Computed values

When gaseous MnCpF (name: (cyclopentadienyl)fluoromanganese) is calculated with B2GP-PLYP-D3(BJ)//ωB97X-D3(BJ) (remark: not checked against measurements; spin-contaminated), the adiabatic ionisation energy is 8.43 eV.

We ran PBE0-D3(BJ)//ωB97X-D3(BJ) on gaseous YF2 (name: yttrium difluoride) and found that its adiabatic ionisation energy is 6.49 eV.

We ran B2GP-PLYP-D3(BJ)//ωB97X-D3(BJ) on gaseous GeCl3(NHtBu) (name: (tert-butylamino)trichlorogermane) (remark: not checked against measurements; the ion is at best metastable) and found that its adiabatic ionisation energy is 8.79 eV.

When gaseous BCl3(PH3) (name: trichloro(phosphine)boron) is calculated with CCSD(T)//ωB97X-D3(BJ) (remark: not checked against measurements; DFT may falsely share the charge between the ion's pieces), the adiabatic ionization potential (cation consists of loosely bound fragments) is 9.55 eV.

When gaseous GeH2Br2 (name: dibromogermane) is calculated with PBE0-D3(BJ)//ωB97X-D3(BJ) (remark: not checked against measurements), the adiabatic ionisation energy is 9.94 eV, the adiabatic electron affinity (AEA) is 1.31 eV and the anion vertical electron detachment energy (VEDE) is 2.95 eV.

When gaseous Ge(SiCl3)Cl3 (name: trichloro(trichlorosilyl)germane) is calculated with r2SCAN-D4//ωB97X-D3(BJ) (remark: not checked against measurements), the adiabatic ionisation energy is 9.67 eV, the VEA is 0.54 eV, the adiabatic electron affinity (AEA) is 1.96 eV and the anion vertical electron detachment energy (VEDE) is 3.64 eV.

We ran ωB97M-V//ωB97X-D3(BJ) on gaseous CH3CH (remark: not checked against measurements; a ground state's spin is unsure) and found that its adiabatic ionisation energy to the rearranged cation is 7.18 eV.

We ran ωB97M-V//ωB97X-D3(BJ) on gaseous TiCl3I (name: trichloroiodotitanium) (remark: not checked against measurements) and found that its adiabatic ionisation energy is 9.67 eV.

We ran PBE0-D3(BJ)//ωB97X-D3(BJ) on gaseous BOCl2 (name: dichlorooxoboron) (remark: not checked against measurements) and found that its adiabatic ionisation energy to the rearranged cation is 10.73 eV, its VEA is 3.38 eV, its adiabatic electron affinity (AEA) is 3.95 eV and its anion vertical electron detachment energy (VEDE) is 4.51 eV.

We ran PBE0-D3(BJ)//ωB97X-D3(BJ) on gaseous IrS3 (name: iridium trisulfide) (remark: not checked against measurements; lacks the spin-orbit correction) and found that its adiabatic ionisation energy to the rearranged cation is 9.02 eV.

When gaseous Mo(C2H4)(CO)2 (name: dicarbonyl(ethylene)molybdenum) is calculated with PBE0-D3(BJ)//ωB97X-D3(BJ) (remark: not checked against measurements; a ground state's spin is unsure), the adiabatic ionisation energy is 7.22 eV.

When gaseous MnOCl (name: chlorooxomanganese) is calculated with B2GP-PLYP-D3(BJ)//ωB97X-D3(BJ) (remark: not checked against measurements; a ground state's spin is unsure), the adiabatic ionisation energy to the rearranged cation is 9.89 eV.

When gaseous B(SiMe3)Cl (name: chloro(trimethylsilyl)boron) is calculated with ωB97M-V//ωB97X-D3(BJ) (remark: not checked against measurements), the adiabatic ionisation energy is 6.16 eV.

We ran ωB97M-V//ωB97X-D3(BJ) on gaseous YCl(NCO) (name: chloro(isocyanato)yttrium) (remark: not checked against measurements) and found that its adiabatic ionisation energy is 6.43 eV.

When gaseous NiCl(NH2) (name: amidochloronickel) is calculated with r2SCAN-D4//ωB97X-D3(BJ) (remark: not checked against measurements; a ground state's spin is unsure), the adiabatic ionisation energy is 9.33 eV.

We ran ωB97M-V//ωB97X-D3(BJ) on gaseous C6H7 (SMILES [CH]1C=CC=CC1) (remark: not checked against measurements) and found that its adiabatic ionisation energy is 6.68 eV.

When gaseous TePh (name: phenyltellurium) is calculated with ωB97M-V//ωB97X-D3(BJ) (remark: not checked against measurements), the adiabatic ionisation energy is 7.97 eV.

We ran PBE0-D3(BJ)//ωB97X-D3(BJ) on gaseous CCl2I (name: dichloroiodomethyl radical) and found that its adiabatic ionisation energy is 7.83 eV.

When gaseous LaBr2 (name: lanthanum dibromide) is calculated with r2SCAN-D4//ωB97X-D3(BJ) (remark: not checked against measurements), the adiabatic ionisation energy is 5.94 eV, the VEA is 1.19 eV, the adiabatic electron affinity (AEA) is 1.31 eV and the anion vertical electron detachment energy (VEDE) is 1.37 eV.

We ran ωB97M-V//ωB97X-D3(BJ) on gaseous Se(NHMe) (name: (methylamido)selenium) (remark: not checked against measurements) and found that its adiabatic ionisation energy is 8.10 eV.

When gaseous Ge(dmap) (name: (1-dimethylamino-2-propoxo)germanium) is calculated with ωB97M-V//ωB97X-D3(BJ) (remark: not checked against measurements), the adiabatic ionisation energy is 5.17 eV.

When gaseous GaH2I (name: dihydridoiodogallium) is calculated with CCSD(T)//ωB97X-D3(BJ) (remark: not checked against measurements), the adiabatic ionisation energy is 9.27 eV and the adiabatic electron affinity (AEA) is 0.95 eV.

We ran B2GP-PLYP-D3(BJ)//ωB97X-D3(BJ) on gaseous Fe(CO)3(NCMe) (name: (acetonitrile)tricarbonyliron) (remark: not checked against measurements; spin-contaminated; a ground state's spin is unsure) and found that its adiabatic ionisation energy is 6.12 eV.

We ran B2GP-PLYP-D3(BJ)//ωB97X-D3(BJ) on gaseous AlH(nPr) (name: hydrido(propyl)aluminium) and found that its adiabatic ionisation energy is 6.24 eV.